Relaxed structures from a DFT study of P on Si's site at the C core of the Frank partial of vacancy type in SiC (P63mc)

They can include metastable forms and reference structures, such as a clean host or a free molecule. Learned potentials proposed many of the starting structures, and made any amorphous part.

The defect in the dipole's cell (C360PSi359, net moment 1 μB), relaxed in r2SCAN:
720
Lattice="15.9459 -19.0004 0.0069 16.0182 19.0004 0.1043 0 0 12.3107" pbc="T T T"
Si 19.474 -8.434 0.048
C 14.196 -6.486 0.049
C 21.253 -8.998 0.051
C 19.481 -6.547 0.069
Si 15.985 -5.931 0.066
Si 21.238 -5.863 0.072
C 16.031 -4.06 0.1
C 21.253 -4 0.09
C 10.71 -3.72 0.066
Si 12.538 -3.351 0.101
Si 17.798 -3.437 0.103
C 17.868 -1.565 0.137
Si 21.356 -0.906 0.133
C 8.994 2.861 0.118
C 19.489 3.421 0.14
Si 10.73 3.759 0.149
Si 21.253 3.98 0.13
Si 16.035 4.058 0.143
C 10.687 5.607 0.113
Si 7.114 5.747 0.065
C 21.276 5.848 0.101
C 16.009 5.93 0.117
Si 12.459 6.379 0.115
Si 17.773 6.57 0.109
C 7.127 7.652 0.064
C 12.468 8.254 0.095
C 17.768 8.463 0.088
Si 10.66 8.685 0.086
Si 15.992 9.079 0.089
C 10.663 10.563 0.067
C 12.618 -1.491 0.188
Si 16.135 -0.932 0.151
P 10.98 -0.836 0.239
C 16.118 0.93 0.178
C 21.258 0.918 0.244
Si 19.535 1.549 0.188
Si 14.393 1.554 0.198
C 14.291 3.409 0.155
C 11.04 0.878 0.287
Si 9.198 1.032 0.389
Si 6.348 0.233 1.223
C 4.495 -0.356 1.348
C 8.008 -3.312 1.409
C 2.63 -2.901 1.448
Si 4.456 -2.306 1.42
Si 0.787 0.324 1.433
C 25.276 0.462 1.427
C 16.784 -16.752 1.474
C 18.618 -14.2 1.521
C 13.235 -14.035 1.507
Si 15.03 -13.488 1.517
Si 20.403 -13.517 1.547
C 15.043 -11.568 1.544
C 9.731 -11.097 1.522
Si 13.286 -10.823 1.538
C 7.945 -8.386 1.503
Si 11.515 -8.151 1.541
C 6.167 -5.671 1.477
Si 7.971 -5.229 1.464
Si 27.187 0.528 1.52
C 6.351 2.285 1.478
Si 2.661 2.879 1.472
C 20.401 -11.589 1.573
Si 18.607 -10.996 1.562
C 18.598 -9.096 1.58
C 13.266 -8.928 1.555
C 23.925 -8.748 1.601
Si 16.831 -8.457 1.576
Si 22.119 -8.304 1.595
C 16.845 -6.567 1.602
C 22.118 -6.438 1.609
C 11.521 -6.264 1.558
Si 18.613 -5.936 1.611
Si 13.34 -5.833 1.589
Si 23.866 -5.707 1.603
C 18.646 -4.064 1.636
C 13.395 -3.975 1.631
C 23.843 -3.89 1.603
Si 15.185 -3.421 1.642
Si 20.399 -3.402 1.636
Si 9.827 -3.038 1.602
Si 25.493 -2.966 1.598
C 29.112 -2.933 1.578
Si 24.225 -1.087 1.562
C 30.898 -0.306 1.552
C 27.37 2.522 1.577
Si 29.186 3.025 1.585
Si 8.034 3.31 1.633
Si 23.88 3.791 1.587
C 8.029 5.215 1.615
C 23.934 5.645 1.598
Si 25.754 6 1.609
Si 9.775 6.101 1.645
Si 20.418 6.503 1.638
C 9.797 7.981 1.627
Si 7.981 8.376 1.605
C 15.122 8.422 1.632
C 20.418 8.39 1.62
Si 23.994 8.719 1.612
Si 13.329 8.944 1.63
Si 18.656 9.076 1.623
C 13.319 10.842 1.609
C 18.642 10.976 1.606
Si 11.51 11.303 1.604
Si 22.203 11.413 1.603
Si 16.858 11.633 1.605
C 11.496 13.216 1.593
C 16.843 13.556 1.586
Si 13.217 14.092 1.587
Si 18.639 14.173 1.579
Si 14.971 16.756 1.564
C 15.262 -1.554 1.68
C 20.487 -1.544 1.668
Si 13.548 -0.908 1.735
Si 18.733 -0.934 1.678
C 13.561 0.926 1.746
C 18.684 0.928 1.721
Si 16.957 1.563 1.714
C 11.671 3.31 1.692
C 16.892 3.439 1.685
C 22.093 3.356 1.672
Si 13.41 3.99 1.688
Si 18.644 4.054 1.677
C 13.368 5.839 1.658
C 18.64 5.931 1.651
Si 15.126 6.537 1.653
C 9.999 -1.18 1.75
Si 11.832 1.507 1.816
Si 22.18 1.499 1.813
C 8.784 -0.07 2.022
C 7.3 -0.567 2.591
Si 7.181 -2.514 2.901
Si 3.562 0.307 2.921
Si 24.469 1.267 2.926
C 14.043 -16.691 3.015
Si 15.871 -16.098 3.02
Si 8.847 -7.853 3.042
C 8.834 -5.949 3.02
Si 5.312 -4.949 3.009
C 5.349 -3.001 2.968
C 1.721 -0.324 2.96
C 3.587 2.238 3.001
Si 5.4 2.91 3.027
C 15.914 -14.171 3.051
Si 17.711 -13.555 3.064
Si 12.381 -13.298 3.05
C 17.717 -11.636 3.094
C 12.385 -11.381 3.073
Si 15.942 -10.969 3.088
Si 21.264 -10.884 3.121
Si 10.637 -10.572 3.064
C 15.936 -9.072 3.108
C 21.253 -8.998 3.129
C 10.601 -8.676 3.073
Si 14.179 -8.366 3.101
Si 19.474 -8.434 3.125
Si 24.798 -8.038 3.142
C 14.195 -6.484 3.125
C 19.481 -6.547 3.147
C 24.8 -6.169 3.141
Si 15.984 -5.93 3.143
Si 10.661 -5.577 3.097
Si 26.521 -5.26 3.139
C 10.71 -3.705 3.144
Si 22.992 -3.311 3.141
C 26.493 -3.333 3.134
Si 28.159 -2.327 3.114
C 23.153 -1.419 3.125
C 28.071 -0.27 3.073
Si 29.959 0.355 3.091
C 24.703 3.097 3.109
Si 26.542 3.321 3.123
C 5.383 4.87 3.079
C 26.604 5.25 3.145
Si 7.115 5.747 3.143
Si 23.076 6.324 3.145
C 7.127 7.652 3.141
C 23.077 8.203 3.149
C 10.663 10.563 3.144
C 21.304 10.847 3.143
C 15.974 10.981 3.147
Si 14.174 11.555 3.144
Si 19.538 11.585 3.142
C 14.148 13.495 3.128
C 19.53 13.507 3.121
Si 15.928 14.189 3.122
C 15.905 16.117 3.104
Si 17.727 16.751 3.089
Si 21.238 -5.863 3.15
C 16.029 -4.058 3.176
C 21.253 -4 3.168
Si 17.797 -3.437 3.18
Si 12.552 -3.341 3.182
C 17.866 -1.565 3.211
Si 16.13 -0.934 3.227
Si 21.356 -0.906 3.211
C 8.987 2.857 3.193
C 14.288 3.409 3.232
C 19.489 3.421 3.218
Si 10.729 3.745 3.227
Si 21.253 3.98 3.208
Si 16.033 4.057 3.221
C 10.689 5.6 3.189
C 21.276 5.848 3.178
C 16.008 5.93 3.195
Si 12.458 6.377 3.193
Si 17.773 6.57 3.187
C 12.468 8.253 3.172
C 17.768 8.463 3.166
Si 10.66 8.684 3.164
Si 21.322 8.952 3.156
Si 15.992 9.079 3.167
C 12.694 -1.514 3.264
Si 10.996 -0.87 3.318
C 16.116 0.929 3.253
C 21.258 0.918 3.321
Si 19.535 1.548 3.266
Si 14.389 1.553 3.279
C 11.042 0.914 3.367
Si 9.22 1.019 3.471
Si 6.35 0.235 4.302
C 4.494 -0.356 4.423
Si 7.968 -5.229 4.541
C 7.997 -3.319 4.484
C 2.63 -2.901 4.525
Si 4.455 -2.306 4.497
Si 0.786 0.324 4.511
C 25.275 0.463 4.505
Si 2.661 2.879 4.549
C 16.784 -16.752 4.552
C 18.618 -14.2 4.599
C 13.235 -14.035 4.585
Si 15.03 -13.488 4.594
Si 20.404 -13.518 4.625
C 15.043 -11.568 4.622
C 9.731 -11.097 4.599
Si 18.607 -10.996 4.639
Si 13.286 -10.822 4.616
C 13.266 -8.927 4.633
C 7.945 -8.386 4.58
Si 11.514 -8.149 4.618
C 11.52 -6.263 4.635
C 6.165 -5.675 4.555
Si 24.224 -1.087 4.64
C 30.898 -0.306 4.63
Si 27.187 0.528 4.597
C 6.348 2.284 4.555
Si 14.971 16.756 4.641
C 20.402 -11.589 4.651
C 18.598 -9.096 4.658
C 23.925 -8.749 4.679
Si 16.83 -8.456 4.654
Si 22.119 -8.305 4.673
C 16.844 -6.567 4.679
C 22.118 -6.438 4.686
Si 18.612 -5.936 4.688
Si 13.341 -5.834 4.669
Si 23.866 -5.707 4.681
C 18.645 -4.064 4.713
C 13.398 -3.983 4.713
C 23.843 -3.89 4.68
Si 15.186 -3.419 4.723
Si 20.398 -3.402 4.713
Si 9.813 -3.019 4.688
Si 25.493 -2.966 4.676
C 29.112 -2.933 4.655
C 20.486 -1.544 4.745
C 27.37 2.522 4.654
Si 29.186 3.025 4.663
Si 8.034 3.307 4.707
C 22.093 3.356 4.75
Si 23.88 3.791 4.664
C 8.029 5.215 4.693
C 23.934 5.645 4.675
C 13.37 5.84 4.736
C 18.64 5.931 4.728
Si 25.754 6 4.687
Si 9.777 6.097 4.721
Si 15.127 6.537 4.731
Si 20.418 6.503 4.716
C 9.798 7.979 4.704
Si 7.982 8.375 4.682
C 15.123 8.423 4.71
C 20.417 8.389 4.698
Si 23.994 8.719 4.689
Si 13.33 8.944 4.707
Si 18.656 9.075 4.701
C 13.319 10.842 4.687
C 18.642 10.976 4.684
Si 11.51 11.303 4.681
Si 22.202 11.412 4.681
Si 16.858 11.633 4.683
C 11.496 13.216 4.671
C 16.842 13.556 4.664
Si 13.217 14.092 4.665
Si 18.638 14.173 4.656
C 15.276 -1.555 4.767
Si 13.556 -0.915 4.802
Si 18.731 -0.935 4.755
C 13.563 0.925 4.826
C 18.683 0.927 4.798
Si 16.956 1.562 4.791
C 11.676 3.318 4.777
C 16.891 3.438 4.762
Si 13.409 3.991 4.768
Si 18.643 4.053 4.754
C 9.945 -1.183 4.867
Si 11.828 1.506 4.883
Si 22.179 1.499 4.891
C 8.764 -0.072 5.114
C 7.284 -0.561 5.68
C 5.345 -3.003 6.046
Si 7.176 -2.512 5.976
C 1.72 -0.324 6.038
Si 3.562 0.307 5.998
Si 24.469 1.267 6.004
C 14.043 -16.691 6.092
Si 15.871 -16.098 6.097
C 15.914 -14.171 6.128
Si 17.711 -13.555 6.141
Si 12.381 -13.298 6.128
Si 10.637 -10.571 6.141
Si 8.847 -7.852 6.12
C 8.833 -5.949 6.097
Si 5.311 -4.949 6.086
C 3.586 2.238 6.079
Si 5.399 2.91 6.104
C 17.718 -11.636 6.171
C 12.385 -11.381 6.151
Si 15.942 -10.969 6.166
Si 21.264 -10.885 6.199
C 15.936 -9.072 6.186
C 21.253 -8.998 6.206
C 10.601 -8.675 6.15
Si 14.179 -8.367 6.179
Si 19.474 -8.434 6.203
Si 24.799 -8.038 6.22
C 14.196 -6.487 6.205
C 19.481 -6.547 6.224
C 24.8 -6.17 6.219
Si 15.984 -5.93 6.221
Si 21.237 -5.863 6.228
Si 10.66 -5.575 6.173
Si 26.521 -5.26 6.216
C 21.252 -4 6.245
C 10.708 -3.706 6.223
Si 22.992 -3.311 6.219
C 26.493 -3.333 6.212
Si 28.159 -2.327 6.191
C 23.152 -1.419 6.202
C 28.071 -0.27 6.151
Si 29.96 0.355 6.169
C 24.703 3.097 6.186
Si 26.542 3.321 6.201
C 5.383 4.87 6.156
C 26.604 5.25 6.223
Si 7.116 5.746 6.22
Si 23.076 6.324 6.223
C 7.128 7.652 6.219
C 23.077 8.203 6.227
C 17.768 8.463 6.244
Si 10.66 8.683 6.241
Si 21.322 8.952 6.233
Si 15.992 9.079 6.244
C 10.663 10.563 6.222
C 21.304 10.846 6.222
C 15.974 10.982 6.225
Si 14.174 11.555 6.222
Si 19.538 11.585 6.219
C 14.148 13.494 6.206
C 19.529 13.507 6.199
Si 15.928 14.189 6.2
C 15.905 16.117 6.181
Si 17.726 16.751 6.167
C 16.03 -4.059 6.255
Si 17.797 -3.437 6.259
Si 12.55 -3.34 6.256
C 17.871 -1.565 6.292
C 12.689 -1.513 6.337
Si 16.137 -0.934 6.306
Si 21.354 -0.906 6.289
C 16.118 0.93 6.333
Si 19.534 1.548 6.344
C 8.986 2.861 6.271
C 14.29 3.409 6.311
C 19.488 3.421 6.295
Si 10.73 3.747 6.305
Si 21.252 3.98 6.286
Si 16.033 4.057 6.299
C 10.688 5.603 6.268
C 21.276 5.847 6.256
C 16.009 5.93 6.273
Si 12.458 6.377 6.271
Si 17.773 6.57 6.264
C 12.468 8.253 6.25
Si 10.98 -0.875 6.388
C 11.037 0.911 6.444
C 21.257 0.918 6.399
Si 14.39 1.552 6.353
Si 9.218 1.023 6.545
Si 6.346 0.235 7.377
C 4.491 -0.356 7.502
C 16.784 -16.752 7.63
C 6.165 -5.674 7.633
Si 7.968 -5.227 7.617
C 7.997 -3.316 7.561
C 2.629 -2.901 7.604
Si 4.454 -2.306 7.574
Si 0.787 0.324 7.588
C 25.276 0.462 7.583
C 6.347 2.285 7.633
Si 2.661 2.878 7.627
C 18.618 -14.2 7.676
C 13.235 -14.035 7.662
Si 15.03 -13.488 7.672
Si 20.404 -13.518 7.702
C 15.043 -11.568 7.699
C 20.402 -11.589 7.729
C 9.731 -11.097 7.677
Si 18.607 -10.996 7.717
Si 13.286 -10.822 7.694
C 18.598 -9.096 7.736
C 13.266 -8.927 7.711
Si 16.83 -8.457 7.732
C 7.945 -8.386 7.658
Si 11.514 -8.148 7.695
C 11.52 -6.262 7.712
Si 13.341 -5.834 7.745
C 29.112 -2.933 7.733
Si 24.224 -1.087 7.717
C 30.898 -0.306 7.708
Si 27.187 0.528 7.675
C 27.37 2.522 7.732
Si 29.186 3.025 7.74
Si 23.88 3.791 7.742
C 11.496 13.216 7.749
C 16.842 13.556 7.742
Si 13.217 14.092 7.742
Si 18.638 14.173 7.734
Si 14.971 16.756 7.719
C 23.925 -8.749 7.757
Si 22.119 -8.305 7.75
C 16.844 -6.567 7.757
C 22.118 -6.438 7.764
Si 18.612 -5.936 7.766
Si 23.866 -5.707 7.758
C 18.645 -4.064 7.792
C 13.399 -3.983 7.79
C 23.843 -3.89 7.758
Si 15.186 -3.419 7.799
Si 20.398 -3.402 7.791
Si 9.813 -3.016 7.764
Si 25.493 -2.966 7.753
C 15.276 -1.554 7.844
C 20.486 -1.544 7.825
Si 18.731 -0.935 7.835
Si 8.033 3.308 7.783
C 16.891 3.438 7.84
C 22.093 3.356 7.827
Si 13.409 3.992 7.845
Si 18.644 4.053 7.832
C 8.029 5.215 7.772
C 23.934 5.645 7.753
C 13.37 5.84 7.814
C 18.64 5.931 7.806
Si 25.754 6 7.764
Si 9.776 6.098 7.799
Si 15.127 6.537 7.808
Si 20.418 6.503 7.794
C 9.797 7.98 7.782
Si 7.982 8.375 7.76
C 15.123 8.423 7.787
C 20.417 8.39 7.776
Si 23.994 8.719 7.767
Si 13.33 8.944 7.785
Si 18.656 9.075 7.779
C 13.319 10.842 7.764
C 18.642 10.976 7.762
Si 11.51 11.303 7.759
Si 22.202 11.413 7.758
Si 16.858 11.633 7.76
Si 13.556 -0.915 7.867
C 13.563 0.925 7.903
C 18.683 0.927 7.877
Si 16.956 1.562 7.869
C 11.676 3.318 7.857
C 9.943 -1.183 7.972
Si 11.828 1.506 7.952
Si 22.179 1.499 7.968
C 8.761 -0.068 8.193
C 7.281 -0.554 8.762
C 5.347 -3.001 9.125
Si 7.178 -2.506 9.051
C 1.721 -0.324 9.116
Si 3.562 0.307 9.076
Si 24.469 1.267 9.082
C 14.043 -16.691 9.17
Si 15.871 -16.098 9.175
C 15.914 -14.171 9.206
Si 17.711 -13.555 9.219
Si 12.381 -13.298 9.206
C 17.718 -11.636 9.249
C 12.385 -11.381 9.228
Si 15.942 -10.969 9.243
Si 10.637 -10.572 9.218
C 10.601 -8.676 9.227
Si 8.847 -7.852 9.197
C 8.835 -5.947 9.174
Si 5.312 -4.948 9.163
C 28.071 -0.27 9.228
Si 29.96 0.355 9.247
C 3.586 2.238 9.157
Si 5.4 2.91 9.181
C 5.383 4.87 9.234
Si 17.726 16.751 9.245
Si 21.264 -10.885 9.276
C 15.936 -9.072 9.264
C 21.253 -8.998 9.284
Si 14.179 -8.366 9.257
Si 19.474 -8.434 9.281
Si 24.798 -8.038 9.297
C 14.196 -6.485 9.283
C 19.481 -6.547 9.302
C 24.8 -6.169 9.296
Si 15.984 -5.93 9.299
Si 21.238 -5.863 9.305
Si 10.662 -5.575 9.25
Si 26.521 -5.26 9.294
C 16.029 -4.058 9.335
C 21.253 -4 9.323
C 10.712 -3.703 9.302
Si 17.797 -3.437 9.337
Si 12.553 -3.341 9.331
Si 22.992 -3.311 9.297
C 26.493 -3.333 9.29
Si 28.159 -2.327 9.269
C 23.153 -1.419 9.28
C 24.703 3.097 9.264
Si 26.542 3.321 9.278
C 26.604 5.25 9.3
C 10.688 5.603 9.347
Si 7.115 5.746 9.297
C 21.276 5.848 9.334
Si 23.076 6.324 9.3
Si 12.458 6.378 9.348
Si 17.773 6.57 9.342
C 7.127 7.652 9.297
C 23.077 8.203 9.305
C 12.468 8.253 9.328
C 17.768 8.463 9.321
Si 10.66 8.684 9.318
Si 21.322 8.953 9.311
Si 15.992 9.079 9.322
C 10.663 10.563 9.3
C 21.305 10.847 9.3
C 15.974 10.982 9.303
Si 14.174 11.555 9.3
Si 19.538 11.585 9.297
C 14.148 13.495 9.283
C 19.53 13.507 9.277
Si 15.928 14.189 9.278
C 15.905 16.117 9.259
C 17.865 -1.565 9.374
C 12.695 -1.514 9.412
Si 16.13 -0.934 9.385
Si 21.356 -0.906 9.367
C 16.117 0.929 9.412
Si 19.535 1.548 9.421
Si 14.391 1.553 9.427
C 8.987 2.861 9.35
C 14.29 3.409 9.389
C 19.489 3.421 9.373
Si 10.73 3.748 9.381
Si 21.253 3.98 9.363
Si 16.034 4.058 9.377
C 16.009 5.93 9.35
Si 10.997 -0.871 9.46
C 11.04 0.912 9.522
C 21.258 0.918 9.477
Si 9.221 1.025 9.616
Si 6.345 0.234 10.454
C 8.01 -3.303 10.639
C 4.494 -0.356 10.581
C 16.784 -16.752 10.707
C 13.235 -14.035 10.74
Si 15.03 -13.488 10.749
C 7.945 -8.386 10.735
C 6.169 -5.669 10.71
Si 7.972 -5.224 10.694
C 2.63 -2.901 10.681
Si 4.455 -2.306 10.652
Si 0.787 0.324 10.666
C 25.276 0.463 10.66
C 6.35 2.285 10.712
Si 2.66 2.879 10.704
C 18.618 -14.2 10.754
Si 20.404 -13.517 10.78
C 15.043 -11.568 10.777
C 20.401 -11.589 10.806
C 9.731 -11.097 10.754
Si 18.607 -10.996 10.795
Si 13.286 -10.823 10.771
C 18.598 -9.096 10.813
C 13.266 -8.928 10.788
C 23.925 -8.748 10.834
Si 16.831 -8.457 10.809
Si 22.118 -8.304 10.828
Si 11.515 -8.151 10.772
C 16.845 -6.567 10.835
C 22.118 -6.438 10.842
C 11.521 -6.265 10.789
Si 18.613 -5.936 10.844
Si 13.34 -5.834 10.825
Si 23.866 -5.707 10.836
C 23.844 -3.89 10.836
Si 9.827 -3.028 10.849
Si 25.493 -2.966 10.831
C 29.112 -2.933 10.811
Si 24.225 -1.087 10.795
C 30.898 -0.306 10.785
Si 27.188 0.528 10.753
C 27.37 2.522 10.81
Si 29.186 3.025 10.818
Si 23.88 3.791 10.82
C 23.934 5.645 10.831
Si 25.754 6 10.842
Si 7.981 8.376 10.838
Si 23.994 8.719 10.844
C 13.319 10.842 10.842
C 18.642 10.976 10.84
Si 11.51 11.303 10.837
Si 22.203 11.414 10.835
Si 16.858 11.633 10.838
C 11.496 13.216 10.826
C 16.843 13.556 10.82
Si 13.217 14.092 10.82
Si 18.638 14.173 10.812
Si 14.971 16.756 10.797
C 18.646 -4.064 10.87
C 13.395 -3.976 10.873
Si 15.185 -3.421 10.88
Si 20.399 -3.402 10.869
C 15.261 -1.555 10.932
C 20.487 -1.544 10.901
Si 13.547 -0.907 10.938
Si 18.733 -0.934 10.912
Si 16.957 1.563 10.947
Si 8.033 3.309 10.86
C 11.674 3.317 10.939
C 16.892 3.439 10.918
C 22.093 3.356 10.905
Si 13.412 3.993 10.924
Si 18.645 4.054 10.909
C 8.028 5.215 10.85
C 13.369 5.84 10.892
C 18.64 5.931 10.884
Si 9.775 6.101 10.876
Si 15.127 6.538 10.886
Si 20.418 6.503 10.871
C 9.797 7.981 10.86
C 15.122 8.423 10.865
C 20.417 8.39 10.854
Si 13.33 8.944 10.862
Si 18.656 9.076 10.856
C 13.563 0.927 10.982
C 18.684 0.928 10.955
Si 11.835 1.513 11.017
Si 22.18 1.499 11.046
C 9.981 -1.172 11.097
C 8.777 -0.074 11.274
C 7.292 -0.555 11.836
Si 7.181 -2.507 12.134
C 14.043 -16.691 12.248
Si 5.313 -4.948 12.242
C 5.35 -3.001 12.202
C 1.721 -0.324 12.194
Si 3.562 0.307 12.154
Si 24.469 1.267 12.159
C 3.587 2.238 12.234
Si 15.871 -16.098 12.252
C 15.914 -14.171 12.284
Si 17.711 -13.555 12.297
Si 12.381 -13.298 12.283
C 17.717 -11.636 12.326
C 12.385 -11.381 12.306
Si 15.942 -10.969 12.321
Si 10.637 -10.572 12.296
C 15.936 -9.072 12.341
C 10.601 -8.675 12.305
Si 14.179 -8.367 12.334
Si 8.846 -7.854 12.274
C 8.833 -5.949 12.252
Si 10.661 -5.588 12.327
Si 28.159 -2.327 12.347
C 28.071 -0.27 12.306
Si 29.96 0.355 12.324
Si 5.4 2.91 12.259
C 24.703 3.097 12.342
C 5.383 4.87 12.312
C 15.905 16.117 12.337
Si 17.727 16.751 12.323
Si 21.264 -10.884 12.354
Si 24.798 -8.038 12.375
C 24.8 -6.169 12.374
Si 26.521 -5.26 12.372
Si 22.992 -3.311 12.374
C 26.493 -3.333 12.367
C 23.153 -1.419 12.358
Si 26.542 3.321 12.356
C 26.604 5.25 12.378
Si 23.076 6.324 12.378
C 23.077 8.204 12.382
Si 21.322 8.953 12.389
C 21.305 10.848 12.376
C 15.974 10.982 12.381
Si 14.174 11.555 12.377
Si 19.539 11.585 12.375
C 14.148 13.495 12.361
C 19.531 13.508 12.354
Si 15.928 14.189 12.356
